Crystal  Symmetry  System  Functional  Density of electronic states g(E) within roughly 0.2 eV on either side of the Fermi level [states/eV per atom]
RbO2F2  C2/m  (100)-oriented surface, 10.0 Å thick film  MS-B86bl  0.566
Sr4Au2N  I4/mmm  -  r2SCAN+SOC  0.478
CaYPt2  -  (110) film, about 10 Å thick (on the ordered crystal's own axes), with Sc for the outermost Ca  r²SCAN  0.528
Y6SbTe3S2  C2/m  (010)-oriented surface, 18.5 Å thick film  HSE  0.426